DFT results

[vdW-DF-cx] YScAgCu (No. 99), (1 1 0) surface, 11.9 Å thick layer: electron work function = 2.83 eV
[HSE06] In2AlTe4 (No. 121), (1 0 1) surface, 17.0 Å thick layer: electron work function = 4.88 eV
[HSE06] TiSn2Pt2Se10, neutral vacant selenium site (next to 1 Pt and 2 Sn) in a sheet, 30 atoms per supercell: electron work function = 5.16 eV
[PBEsol] Au3Sn2Ge2 (No. 12), (0 0 1) surface, 12.5 Å thick layer: electron work function = 4.56 eV
[mTASK] Nb2PdAl3 (P63/mmc), (10-10) surface, 4.5 Å film: electron work function = 3.82 eV
[HSE06] YTaAl (No. 129), (1 0 0) surface, 4.1 Å thick layer: electron work function = 3.36 eV
[HSE12] Au4Ag5In (No. 12), (1 0 0) surface, 21.7 Å thick layer (remark: doubtful: the k-mesh, or the interpolation on it, may be too coarse): electron work function = 4.34 eV
[PBEsol] Ag2PO4 (No. 70), (0 0 1) surface, 14.8 Å thick layer: electron work function = 7.03 eV
[r²SCAN] Y7Pd2Se2 (No. 44), (0 1 0) surface, 22.7 Å thick layer: electron work function = 3.60 eV
[HSE06] TiMo11 (No. 65), (0 1 0) surface, 13.2 Å thick layer: electron work function = 4.57 eV
[v2-sregTM] Fe4Co3 (R-3m), (0001) surface, 17.0 Å film: electron work function = 4.05 eV
[rev-vdW-DF2] Ba2MgAu (No. 123), (1 1 0) surface, 5.7 Å thick layer: electron work function = 2.47 eV